Computed values

crystal & symmetry & method & result & experimental value \\
\hline
rhombohedral Ta2RhZn & R-3m & r2SCAN meta-GGA & magnetic moment per atom 0.00 Bohr magnetons per atom & - \\
triclinic Na2Cd3S6 & P1 & r2SCAN+rVV10 & atomic volume 23.1 Å³ per atom & - \\
orthorhombic Be4SiO3N2 & Cmc2_1 & AFQMC on cohesion (with the RPA's size correction) & AFQMC atomization energy per atom 6.04 eV per atom; relative correlation contribution to the cohesive energy 28 % & - \\
rhombohedral La2Rh3Ge & R-3m & DFT (PBEsol) & shear modulus G 36 GPa; tensile modulus 101 GPa & - \\
GeTaN3 & R-3m & r2SCAN meta-GGA & atomic volume 12.5 Å³ per atom & - \\
AuGaSiO5 & P21/m & r2SCAN meta-GGA & calculated bandgap energy 1.91 eV & - \\
AlSi6 & R-3m & r2SCAN meta-GGA & ΔHf 0.20 eV per atom & - \\
orthorhombic CoSnO4 & Cmcm & r2SCAN+U+rVV10 & largest atomic magnetic moment 2.92 Bohr magnetons; saturation magnetisation μ_0M_s 0.00 T; energy change from FM to the most stable non-FM ordering -20 meV per magnetic atom & - \\
MgO & - & r2SCAN meta-GGA & ΔHf -2.97 eV per atom & formation enthalpy = -601.6 kJ/mol, or -3.118 eV/atom (298 K, microcrystal) \\
hexagonal Rh4SnTe3 & P6_3/mmc & r2SCAN meta-GGA & shear modulus G 44 GPa; tensile modulus 119 GPa & - \\
trigonal AlHTe & P3m1 & r2SCAN+rVV10 & density ρ 4.16 g/cm3; energy relative to competing phases 60 meV atom⁻¹; cohesive energy Ec 3.13 eV per atom & - \\
monoclinic Cu2HgSn2O4 & C2/m & r2SCAN+rVV10 & magnetic moment per atom 0.00 Bohr magnetons per atom & - \\